Calculations on the intermediate in the aqueous oxidation of the Si-Ge bond of Si(GeH3)(OH)2-GeH3 (a cluster model of SiGe) by H2O2 with H3O⁺ (3 further explicit waters, etchant at 1 mol/L, its parts already together, multistep oxidation; at this point: adduct) with ωB97M-V/SMD//B3LYP-D4 yield a Wiberg bond index of the Si–Ge bond to the leaving group of 0.91, a charge of the central Si in Knizia's intrinsic atomic orbital scheme of 1.08 e and a charge of the departing Ge atom in the intrinsic atomic orbital basis of 0.18 e.